{"compound": "Mn2NbSe6", "space_group": "C2/m", "method": "r²SCAN+rVV10", "remark": "metallic, and in good metals electrons carry most of the heat", "bulk over shear modulus": 1.67, "longitudinal sound speed [km/s]": 3.31, "transverse sound speed [km/s]": 1.91, "mean sound speed [km/s]": 2.12, "Debye temperature [K]": 226, "minimum lattice thermal conductivity [W/(m K)]": 0.51}
{"compound": "rhombohedral YScBiSe", "space_group": "R3m, rhombohedral", "method": "r²SCAN+rVV10", "field gradient Vzz (Y) [×10²¹ V/m²]": -1.62, "field gradient's asymmetry (Y)": 0.00, "field gradient Vzz (Sc) [×10²¹ V/m²]": -0.72, "field gradient's asymmetry (Sc)": 0.00, "quadrupole coupling size (Sc) [MHz]": 3.81, "highest NQR line (Sc) [MHz]": 0.815}
{"compound": "trigonal RaCa2MgSi2O8", "space_group": "P-3, trigonal", "method": "r2SCAN meta-GGA", "volume [Å³ per atom]": 12.6}
{"compound": "Ag5Ga3", "space_group": "P-4m2", "method": "r2SCAN meta-GGA", "mean Bader basin volume (Ag) [Å³]": 17.6, "mean Bader basin volume (Ga) [Å³]": 15.9}